DFT results

TiCo4Ge6 (I-42m), (100) surface, 9.1 Å film by r2SCAN → mean nearest-neighbour (NN) spacing 2.336 angstrom, film thickness (nucleus to nucleus) 8.356 angstrom, minimum atomic pair distance r<sub>min</sub> 2.239 angstrom
(10-10)-oriented PdRuF<sub>6</sub> surface (R-3, No. 148), 7.2 Å thick by PBEsol → mean nearest-neighbour (NN) spacing 1.899 angstrom, film thickness (nucleus to nucleus) 6.572 angstrom, minimum atomic pair distance r<sub>min</sub> 1.825 angstrom